When C on O's site in HfZrO4 (Pc) (polar orthorhombic phase, Hf and Zr in alternate (001) planes, charge +3, spin 1/2, on the O site with 2 Hf and 2 Zr at a mean 2.19 Å, about C1 symmetry, nucleus: Hf with 7 O at 2.03 to 2.25 Å, 3.2 Å from the atom with the most spin) is calculated with PBEsol on HSE06 geometries, the net spin on the atom (in its Voronoi cell) is 0.014 electrons.
We ran DD-PBE0 on HSE06 geometries on interstitial Fe next to interstitial H in diamond cubic Si (Fd-3m) (charge 0, spin 3/2, about Cs symmetry, nucleus: Si with 4 Si at 2.34 to 2.42 Å and 1 Fe at 2.49 Å, 2.49 Å from the atom with the most spin) and found that its net spin on the atom (in its Voronoi cell) is 0.043 electrons.
When the Mg–H complex (Mg_Si–H_i) in 4H-silicon carbide (4H polytype, charge 0, spin 1/2, on the quasi-cubic site of Si, about C1 symmetry, nucleus: Si with 4 C at 1.86 to 1.91 Å, 1.87 Å from the atom with the most spin) is calculated with PBEsol on HSE06 geometries, the net spin on the atom (in its Voronoi cell) is 0.008 electrons.
When Cu on a lattice site (CuC) in carbon (Fd-3m) (charge -2, spin 1/2, about Cs symmetry, nucleus: C with 4 C at 1.49 to 1.56 Å, 2.6 Å from the atom with the most spin, mean of 3 alike) is calculated with r2SCAN on HSE06 geometries, the net spin on the atom (in its Voronoi cell) is -0.003 electrons.
When C on O's site next to N on O's site in α-Al2O3 (R-3c) (charge +1, spin 1, about C1 symmetry, nucleus: Al with 5 O at 1.86 to 1.99 Å and 1 C at 2.02 Å, 2.02 Å from the atom with the most spin) is calculated with DD-PBE0 on HSE06 geometries (remark: the ground state is unsure), the net spin on the atom (in its Voronoi cell) is 0.078 electrons.
When interstitial Zr in monoclinic ZrO2 (P21/c) (charge -1, spin 1/2, about C1 symmetry, nucleus: Zr with 7 O at 2.10 to 2.36 Å and 1 Zr at 2.63 Å, 5.11 Å from the atom with the most spin) is calculated with HSE06, the net spin on the atom (in its Voronoi cell) is 0.157 electrons, the net s spin on the atom (in its PAW sphere) is 0.012 electrons and the net d spin on the atom (in its PAW sphere) is 0.122 electrons.
When a substitutional Mn impurity at the Zn site (MnZn) in wurtzite zinc oxide (P63mc) (charge +1, spin 2, about Cs symmetry, nucleus: Mn with 4 O at 1.88 to 1.94 Å, part of the defect and with the most spin) is calculated with HSE06, the net spin on the atom (in its Voronoi cell) is 3.737 electrons, the net s spin on the atom (in its PAW sphere) is 0.020 electrons, the net p spin on the atom (in its PAW sphere) is 0.048 electrons and the net d spin on the atom (in its PAW sphere) is 3.614 electrons.
We ran DD-PBE0 on HSE06 geometries on a vacancy of Ga in zinc-blende GaAs (F-43m) (charge -2, spin 1/2, about C3v symmetry, nucleus: Ga with 4 As at 2.44 to 2.49 Å, 5.97 Å from the atom with the most spin, mean of 3 alike) (remark: sensitive to the k-mesh) and found that its net spin on the atom (in its Voronoi cell) is 0.015 electrons.
We ran DD-PBE0 on HSE06 geometries on the C–Ga complex (CSi–GaSi) in quartz (silica) (P3221) (charge 0, spin 1/2, about C1 symmetry, nucleus: Si with 4 O at 1.60 to 1.66 Å, 1.66 Å from the atom with the most spin) and found that its net spin on the atom (in its Voronoi cell) is -0.001 electrons.
We ran DD-PBE0 on HSE06 geometries on a vacancy of Si in HfSiO4 (I41/amd) (charge -1, spin 1/2, about C1 symmetry, nucleus: Hf with 8 O at 2.08 to 2.26 Å, 3.08 Å from the atom with the most spin) and found that its net spin on the atom (in its Voronoi cell) is 0.003 electrons.
We ran r2SCAN on HSE06 geometries on a substitutional F impurity at the O site (FO) in o-hafnia (Pca21) (charge 0, spin 1/2, on the O site with 3 Hf at a mean 2.10 Å, about C1 symmetry, nucleus: Hf with 7 O at 2.06 to 2.22 Å, 3.38 Å from the atom with the most spin) (remark: this charge is never the stable one; the electron may be partly the host's own) and found that its net spin on the atom (in its Voronoi cell) is 0.023 electrons.
We ran PBEsol on HSE06 geometries on N on O's site in cubic Y2O3 (Ia-3) (charge 0, spin 1/2, about C1 symmetry, nucleus: Y with 5 O at 2.22 to 2.33 Å and 1 N at 2.42 Å, 2.42 Å from the atom with the most spin) and found that its net spin on the atom (in its Voronoi cell) is 0.034 electrons.
We ran r2SCAN on HSE06 geometries on a substitutional Sb impurity at the Ga site (SbGa) in IGZO (P2/m) (Ga and Zn ordered in rows, charge +1, spin 1/2, about Cs symmetry, nucleus: Ga with 5 O at 1.85 to 2.24 Å, 3.43 Å from the atom with the most spin, mean of 2 alike) (remark: this charge is never the stable one) and found that its net spin on the atom (in its Voronoi cell) is 0.015 electrons.
We ran PBEsol on HSE06 geometries on O on N's site next to P on Si's site in beta-Si3N4 (P63/m) (charge +1, spin 1/2, on the N site with 3 Si at a mean 1.73 Å, about Cs symmetry, nucleus: Si with 4 N at 1.71 to 1.79 Å, 2.76 Å from the atom with the most spin, mean of 2 alike) (remark: this charge is never the stable one) and found that its net spin on the atom (in its Voronoi cell) is 0.004 electrons.
We ran PBEsol on HSE06 geometries on a substitutional Ti impurity at the Si site (TiSi) in sinoite (disilicon dinitride oxide) (charge -1, spin 1/2, about C1 symmetry, nucleus: Ti with 1 O at 1.84 Å and 3 N at 1.95 to 1.97 Å, part of the defect and with the most spin) and found that its net spin on the atom (in its Voronoi cell) is 0.819 electrons.
When interstitial C in zinc-blende SiGe (F-43m) (an ordered alloy, charge +1, spin 1/2, about C2v symmetry, nucleus: Si with 4 Ge at 2.38 to 2.40 Å, 5.39 Å from the atom with the most spin, mean of 4 alike) is calculated with r2SCAN on HSE06 geometries (remark: sensitive to the k-mesh), the net spin on the atom (in its Voronoi cell) is 0.014 electrons.
When F at an interstitial site (F_i) in hexagonal gallium nitride (charge 0, spin 1/2, about Cs symmetry, nucleus: F with 1 Ga at 1.87 Å and 1 N at 2.14 Å, part of the defect, 2.14 Å from the atom with the most spin) is calculated with HSE06 (remark: this charge is never the stable one), the net spin on the atom (in its Voronoi cell) is 0.074 electrons, the net s spin on the atom (in its PAW sphere) is 0.004 electrons and the net p spin on the atom (in its PAW sphere) is 0.065 electrons.
We ran PBEsol on HSE06 geometries on a Sn vacancy (VSn) in cassiterite (tin dioxide) (charge -3, spin 1/2, about C1 symmetry, nucleus: Sn with 6 O at 2.04 to 2.08 Å, 3.97 Å from the atom with the most spin) and found that its net spin on the atom (in its Voronoi cell) is -0.001 electrons.
We ran r2SCAN on HSE06 geometries on a substitutional Mn impurity at the Ga site (MnGa) in β-gallium(III) oxide (charge 0, spin 2, on the Ga site with 6 O at a mean 2.00 Å, about C1 symmetry, nucleus: O with 3 Ga at 1.84 to 2.03 Å and 1 Mn at 2.21 Å, 2.21 Å from the atom with the most spin) and found that its net spin on the atom (in its Voronoi cell) is 0.062 electrons.